Calculated properties

With r2SCAN on HSE06 geometries, we obtain for Al replacing Sn neighboring Ga replacing Sn in rutile tin(IV) oxide (P4_2/mnm) (charge -1, spin 1/2, about Cs symmetry, nucleus: Sn with 6 O at 2.06 to 2.09 Å, 4.75 Å from the atom with the most spin) (remark: the isotropic part lacks core polarization) a Fermi contact term of the ¹¹⁹Sn hyperfine interaction of 22.2 MHz and an anisotropic part (A∥ − a)/2 of the ¹¹⁹Sn hyperfine interaction of 0.56 MHz. With RPBE//rev-vdW-DF2, we obtain for SiClN(C(CH3)(NCH3))(CH3)* → SiN(C(CH3)(NCH3))(CH3)* + Cl* on the Co/Si-terminated CoSi2(110) surface (remark: the saddle is mainly another motion than the bond's breaking) a forward activation barrier from the adsorbed reactant of 1.11 eV. Calculations on Si replacing La neighboring the H interstitial in hexagonal lanthanum sesquioxide (P-3m1) (charge +1, spin 1/2, about C1 symmetry, nucleus: La with 7 O at 2.34 to 2.80 Å, 3.85 Å from the atom with the most spin) with r2SCAN on HSE06 geometries (remark: hardly checked against measurements for such a metal; this charge is never the stable one; probably depends on the cell's size; the orbital term is left out, and may be large; the isotropic part lacks core polarization) yield an A_iso(¹³⁹La) of 22.0 MHz and an anisotropic ¹³⁹La hyperfine coupling constant b (A∥ = a + 2b) of -0.38 MHz. With r2SCAN with semicore states, we obtain for an In atom (bonded to 6 O at 2.08 to 2.40 Å) in amorphous In-Zn oxide (In:Zn = 5:1) (defect-free, quenched sample 3) (remark: such values missed their lab check, which had only other elements; a learned potential made the glass) a C_Q(¹¹⁵In) of -283 MHz. With r2SCAN on HSE06 geometries, we obtain for Hf on Zr's site next to interstitial O in monoclinic ZrO2 (P21/c) (charge +1, spin 1/2, about C1 symmetry, nucleus: Zr with 7 O at 2.07 to 2.27 Å, 3.23 Å from the atom with the most spin) (remark: this charge is never the stable one) a quadrupole interaction constant eQV_zz/h for zirconium-91 of -14.4 MHz and a spin density integrated over the atom's Voronoi cell of -0.002 electrons. Calculations on Tc replacing Ti in tetragonal strontium titanium trioxide (charge 0, spin 3/2, about C1 symmetry, nucleus: O with 1 Ti at 1.90 Å, 1 Tc at 2.00 Å and 2 Sr at 2.67 to 2.72 Å, 2.0 Å from the atom with the most spin) with r2SCAN on HSE06 geometries (remark: some of the distortion may be the host's own; in a test radical the isotropic part was over 25% off the all-electron value) yield a Fermi contact hyperfine coupling a_iso of ¹⁷O of -1.67 MHz and an axial component of the ¹⁷O hyperfine tensor, (A∥ − A_iso)/2 of 1.63 MHz. Calculations on a surface Zn atom (bonded to 2 F and O, and to Cl of the adsorbate; 1.4 Å below the adsorbate-free surface's top heavy atom) beside intact adsorbed HfCl4 on wurtzite ZnO(10-10) face after fluorination to 11.9 F atoms per nm² (coverage 0.75 per nm²) with r2SCAN ΔSCF on r2SCAN+rVV10 geometries (remark: its lab check passed, but had no case like this; the surface is metastable, as it has a lower form; its calibration, in a metal, may not carry over; at best metastable, as a reacted form is lower; a bond of the surface opens) yield a Zn 2p3/2 core-level binding energy (CLBE, from the surface's pre-adsorption vacuum level, aligned to one measured peak) of 1029.13 eV. Calculations on an ordered monolayer of the phosphonic acid C11H25O3P (R-PO(OH)2 → RPO3H* + H*, R = undecyl, H* on a surface anion) on bare AlN(10-10) (4.32 molecules per nm², 2 per cell) with rev-vdW-DF2 (remark: this kind of calculation missed its lab check; such tilts were far too large; protons moved, so the layer isn't quite the equation's product; the molecules pull a cation off the surface, and may etch it) yield a mean polar angle of the tail axes w.r.t. the surface normal of 39 deg. With DFT-PBEsol, we obtain for the band of the bend of OH bonded to Si (the higher in wavenumber of 2 such; one mode per cell) at the reacting site after the step O-H* + SiMe3(OEt) → O-SiMe2(OEt)* + CH4 on a-SiO2 terminated by OH at an areal density of 4.1 nm⁻² (1.5 nm² cell) (remark: not checked against measurements; one small patch, and a learned potential made the glass; the product may have lower forms; rough, from few k-points) an IIR per cell (in-plane, x + y) of 140 km/mol. With LAK on r2SCAN geometries, we obtain for an H atom (neighbours Zn at 1.66 Å (which has 3 O), Zn at 1.82 Å (3 O), Zn at 2.21 Å (3 O); nearest O at 2.81 and 2.91 Å) at an O vacancy holding one H (charge +1; as H on metal; the missing O was bonded to 4 Zn; nearest metals Zn at 1.8 Å, Zn at 1.8 Å, Zn at 2.0 Å, Zn at 2.4 Å and Zn at 3.1 Å) in amorphous InZnO_x (In/Zn = 1/2) (remark: such values missed their lab check, which had only other elements; a learned potential made the glass) a ²H quadrupolar coupling constant (C_Q) of 0.054 MHz and an asymmetry parameter of the nuclear quadrupole interaction of 0.41. Calculations on the recoil ejection of N from the surface of (100)-oriented molybdenum with 10.1 × 10¹⁴ nitrogen atoms/cm² added to its bare surface (kick along the outward normal to the N atom, which has 5 N-Mo bonds to the surface and is outermost, 0.79 nm² cell at 0 K, one trajectory after a recoil of 7.976 eV) with r2SCAN molecular dynamics yield a force pulling the N atom back toward the surface at 5.26 fs of 3.47 eV/Å, a force pulling the N atom back toward the surface at 11.23 fs of 4.47 eV/Å, a force pulling the N atom back toward the surface at 17.38 fs of 3.85 eV/Å, a force pulling the N atom back toward the surface at 27.39 fs of 1.91 eV/Å, a force pulling the N atom back toward the surface at 43.31 fs of 0.84 eV/Å and a force pulling the N atom back toward the surface at 62.54 fs of 0.45 eV/Å. With a mean-field microkinetic model on r2SCAN+rVV10//rev-vdW-DF2 (worse than guessing on published processes), we obtain for thermal ALD of CuAl on Al/Cu-terminated η2-CuAl(001) (axes b < c < a) from Cu(acac)2, then Al(CH3)3 (doses: 10 Pa for 2 s then 100 Pa for 10 s, with 5 s purges, acac: acetylacetonate) (remark: this model missed its lab check; growth from the precursor alone may be false; the precursor already loosens a ligand as it lands; the model has no sink for the precursor's carbon, so any that stays limits growth; saturation is unsure, as dense layers rebuild the surface; no growth of CuAl, with solid Al2O3 favoured; that may be false, as this functional puts deposition too far uphill; not yet steady) a net growth per cycle of aluminum at a deposition temperature of 200 °C of 0.00 atoms/nm² and a net growth per cycle of copper at a deposition temperature of 200 °C of 0.022 atoms/nm².